DFT results

According to r2SCAN+rVV10//PBE0-D3(BJ), the gas-phase reaction Al(C2H5)2Cp → AlH(C2H5)Cp + C2H4 (remark: the same calculation in ωB97M-V missed its lab check) has a reaction enthalpy at 298 K of 125.6 kJ/mol.

At the r2SCAN-D4//PBE0-D3(BJ) level, the gas-phase reaction Hf(CH3)2Cp2 → Hf(CH2)Cp2 + CH4 (remark: not checked against measurements) shows a reaction enthalpy at 298 K of 169.9 kJ/mol.

According to r2SCAN-D4//PBE0-D3(BJ), the gas-phase reaction Ni(Me-amd)2 → Ni(Me-amd) + Me-amd (Me-amd: N,N'-dimethylacetamidinate) (remark: not checked against measurements) has a reaction enthalpy at 298 K of 368.8 kJ/mol.

According to r2SCAN-D4//ωB97X-D3(BJ), the gas-phase protolysis Cu(Me-amd) + CH3OH → Cu(CH3O) + HMe-amd (HMe-amd: N,N'-dimethylacetamidine, Me-amd: N,N'-dimethylacetamidinate) (remark: the same calculation in ωB97M-V missed its lab check on transition metals' reaction enthalpies) has a reaction enthalpy at 298 K of 47.1 kJ/mol.

According to PBE0-D3(BJ), the gas-phase reaction Rh(EtCp)(chd) + NH3 → Rh(NH2)(chd) + EtCpH (chd: 1,3-cyclohexadiene) (remark: not checked against measurements) has a reaction enthalpy at 298 K of 200.5 kJ/mol and a reaction entropy at 298 K and 1 bar of 50 J/(mol K).

According to CCSD(T)//PBE0-D3(BJ), the gas-phase reaction SeHPh → Se + C6H6 (remark: not checked against measurements) has a reaction enthalpy at 298 K of 153.1 kJ/mol.

At the optB88-vdW//PBE0-D3(BJ) level, the gas-phase reaction Al(N(CH3)2)2(acac) → Al(N(CH3)2)2(CH3) + CH3C(O)CHCO (acac: acetylacetonate) (remark: not checked against measurements) shows a reaction enthalpy at 298 K of 319.7 kJ/mol.

According to CCSD(T)//PBE0-D3(BJ), the gas-phase reaction SiH(CH3)3 → SiH(CH3)2 + CH3 (remark: not checked against measurements) has a reaction enthalpy at 298 K of 379.6 kJ/mol.

At the ωB97M(2)//PBE0-D3(BJ) level, the gas-phase reaction MoCl4 + SiH4 → MoHCl3 + SiH3Cl (remark: not checked against measurements) shows a reaction enthalpy at 298 K of 25.4 kJ/mol.

At the RPBE//PBE0-D3(BJ) level, the gas-phase reaction Al(dmap)I2 → Al(CH3N(CH2)CH2CH(CH3)O)I + HI (dmap: 1-dimethylamino-2-propoxide) (remark: not checked against measurements) shows a reaction enthalpy at 298 K of 224.8 kJ/mol.

According to PBE0-D3(BJ), the gas-phase reaction IrI3 + NH3 → IrI2(NH2) + HI (remark: not checked against measurements; a ground state's spin is unsure) has a reaction enthalpy at 298 K of 52.4 kJ/mol and a reaction entropy at 298 K and 1 bar of -15 J/(mol K).

According to ωB97M-V//ωB97X-D3(BJ), the gas-phase ligand exchange Cu(acac)2 + SiH2Cl2 → Cu(acac)Cl + SiH2ClOC(CH3)(CHC(CH3)(O)) (acac: acetylacetonate) (remark: not checked against measurements) has a reaction enthalpy at 298 K of 31.3 kJ/mol, a Gibbs energy of reaction at 100 °C and 1 bar of 21.1 kJ/mol, a Gibbs energy of reaction at 200 °C and 1 bar of 18.4 kJ/mol, a Gibbs energy of reaction at 300 °C and 1 bar of 15.7 kJ/mol and a Gibbs energy of reaction at 400 °C and 1 bar of 13.1 kJ/mol.

At the r2SCAN+rVV10//PBE0-D3(BJ) level, the gas-phase reaction Mo((CH3)3CN)2(N(CH3)2)2 → Mo((CH3)3CN)2(CH3NCH2) + HN(CH3)2 (remark: not checked against measurements) shows a reaction enthalpy at 298 K of 222.1 kJ/mol.

At the r2SCAN+rVV10//PBE0-D3(BJ) level, the gas-phase reaction AlH2Cl → AlH2 + Cl (remark: not checked against measurements) shows a reaction enthalpy at 298 K of 494.7 kJ/mol.

According to PBE0-D3(BJ), the gas-phase reaction SeH(OSiMe3) → Se + SiMe3(OH) (remark: not checked against measurements) has a reaction enthalpy at 298 K of 90.7 kJ/mol and a reaction entropy at 298 K and 1 bar of 121 J/(mol K).

According to PBE0-D3(BJ), the gas-phase reaction Sb(NEtMe)3 + NH3 → Sb(NH2)(NEtMe)2 + HNEtMe (remark: not checked against measurements) has a reaction enthalpy at 298 K of 5.1 kJ/mol and a reaction entropy at 298 K and 1 bar of 38 J/(mol K).